r2SCAN meta-GGA run on zirconium oxide (ZrO2) (space group Pca21), polar orthorhombic phase (b < c < a), resolved shear on (110) in [001], other stresses zero (remark: past the peak, where the crystal may have given way) finished: strain energy at 8.3% shear strain = 19.3 meV per atom
r2SCAN meta-GGA run on CuPd intermetallic (space group Pm-3m), tensile loading in the [111] direction, uniaxial stress state finished: stored elastic energy at 1% elongation = 1.0 meV per atom, stored elastic energy at 2.5% elongation = 5.6 meV per atom, stored elastic energy at 5% elongation = 20.3 meV per atom, stored elastic energy at 7.5% elongation = 41.7 meV per atom
r2SCAN meta-GGA run on zirconium disilicide (ZrSi2) (space group Cmcm), C49 structure, axes c < a < b, in tension along [100], other stresses relaxed (remark: past the first instability in r2SCAN) finished: stored elastic energy at 25% elongation = 410.9 meV per atom
r2SCAN meta-GGA run on elemental ruthenium (Ru) (space group Fm-3m), isotropic in-plane tensile strain, (110) orientation, out-of-plane lattice spacing optimized (remark: past the first instability in r2SCAN) finished: strain energy Es at biaxial strain ε = 4% = 85.1 meV per atom, strain energy Es at biaxial strain ε = 6% = 181.1 meV per atom, strain energy Es at biaxial strain ε = 8% = 302.9 meV per atom, strain energy Es at biaxial strain ε = 10% = 443.6 meV per atom, strain energy Es at biaxial strain ε = 12% = 597.0 meV per atom, strain energy Es at biaxial strain ε = 14% = 758.1 meV per atom
r2SCAN meta-GGA run on indium mononitride (InN) (space group P63mc), wurtzite, uniaxial tension along [2-1-10], all other stress components relaxed finished: stored elastic energy at 15% elongation = 136.2 meV per atom, stored elastic energy at 17.5% elongation = 176.1 meV per atom, stored elastic energy at 18.7% elongation = 195.6 meV per atom, stored elastic energy at 20% elongation = 216.6 meV per atom
r2SCAN meta-GGA run on vanadium(III) nitride (VN) (space group Fm-3m), tensile loading in the [100] direction, uniaxial stress state (remark: in r2SCAN the structure is unstable, or nearly so, even before it's strained; run without spin, though a magnetic state lies lower at the highest stress) finished: stored elastic energy at 15% elongation = 185.6 meV per atom, stored elastic energy at 17.5% elongation = 227.7 meV per atom, stored elastic energy at 20% elongation = 268.5 meV per atom
r2SCAN meta-GGA run on dipalladium silicide (Pd2Si) (space group P-62m), Fe2P-type, uniaxial tension along [10-10], other stress components relaxed (remark: past the first instability in r2SCAN) finished: stored elastic energy at 20% elongation = 120.4 meV per atom, stored elastic energy at 22.5% elongation = 143.1 meV per atom, stored elastic energy at 25% elongation = 165.7 meV per atom, stored elastic energy at 27.5% elongation = 188.0 meV per atom, stored elastic energy at 30% elongation = 210.1 meV per atom, stored elastic energy at 32.5% elongation = 232.2 meV per atom
r2SCAN meta-GGA run on moly disilicide (MoSi2) (space group P6222), C40 structure, (11-21)[1-100] shear, all other stress components relaxed (remark: treated as a metal, though r2SCAN gives it a small gap) finished: strain energy at 21% shear strain = 266.4 meV per atom, strain energy at 22.8% shear strain = 299.8 meV per atom, strain energy at 24.5% shear strain = 331.2 meV per atom
DFT (PBEsol) run on elemental iron (Fe) (space group Im-3m), under (110)[001] shear, all other stress components relaxed finished: strain energy at 1.4% shear strain = 0.9 meV per atom, strain energy at 3.5% shear strain = 5.4 meV per atom, strain energy at 7% shear strain = 21.0 meV per atom, strain energy at 10.5% shear strain = 44.8 meV per atom, strain energy at 14% shear strain = 74.6 meV per atom, strain energy at 17.5% shear strain = 111.0 meV per atom
DFT (PBEsol) run on Co (space group P63/mmc), in shear on (0001) along [2-1-10], other stresses relaxed (remark: past the first instability in PBEsol) finished: strain energy at 12.2% shear strain = 47.4 meV per atom, strain energy at 14% shear strain = 59.1 meV per atom, strain energy at 14.9% shear strain = 65.1 meV per atom, strain energy at 16.2% shear strain = 74.1 meV per atom, strain energy at 17.5% shear strain = 83.0 meV per atom
r2SCAN meta-GGA run on NiGe (space group Pnma), MnP-type structure, axes b < a < c, in tension along [010], other stresses relaxed finished: stored elastic energy at 1% elongation = 0.5 meV per atom, stored elastic energy at 2.5% elongation = 3.0 meV per atom, stored elastic energy at 5% elongation = 11.7 meV per atom, stored elastic energy at 7.5% elongation = 25.9 meV per atom, stored elastic energy at 8.8% elongation = 35.0 meV per atom, stored elastic energy at 10% elongation = 45.3 meV per atom
r2SCAN meta-GGA run on disilicon dinitride oxide (Si2N2O) (space group Cmc21), sinoite structure (lattice parameters c < b < a), tension along [001] under uniaxial stress finished: stored elastic energy at 1% elongation = 1.2 meV per atom, stored elastic energy at 2.5% elongation = 7.6 meV per atom, stored elastic energy at 5% elongation = 30.2 meV per atom, stored elastic energy at 7.5% elongation = 67.3 meV per atom, stored elastic energy at 10% elongation = 117.8 meV per atom, stored elastic energy at 12.5% elongation = 180.4 meV per atom
r2SCAN meta-GGA run on titanium diboride (TiB2) (space group P6/mmm), AlB2-type, uniaxial tension along [10-10], other stress components relaxed finished: stored elastic energy at 15% elongation = 273.9 meV per atom, stored elastic energy at 16.2% elongation = 308.3 meV per atom, stored elastic energy at 17.5% elongation = 342.0 meV per atom
r2SCAN meta-GGA run on molybdenum (Mo) (space group Im-3m), ordered alloy with Cd substituting for 1 of 16 Mo atoms, neutral Mo15Cd supercell, space group Pm-3m, uniaxial tension along [100], transverse stresses relaxed finished: stored elastic energy at 12.5% elongation = 177.2 meV per atom, stored elastic energy at 13.8% elongation = 203.5 meV per atom, stored elastic energy at 15% elongation = 228.9 meV per atom
r2SCAN meta-GGA run on titanium monoaluminide (TiAl) (space group P4/mmm), L1_0 structure, uniaxial compression along [110], other stresses relaxed (remark: past the first instability in r2SCAN) finished: strain energy at 26% compressive strain = 1186.1 meV per atom, strain energy at 28% compressive strain = 1477.7 meV per atom, strain energy at 30% compressive strain = 1837.6 meV per atom
r2SCAN meta-GGA run on GaSb (space group F-43m), in biaxial tension in (110), equal strains in the plane, free along its normal finished: strain energy Es at biaxial strain ε = 12% = 235.8 meV per atom, strain energy Es at biaxial strain ε = 14% = 303.8 meV per atom, strain energy Es at biaxial strain ε = 16% = 375.2 meV per atom, strain energy Es at biaxial strain ε = 18% = 447.9 meV per atom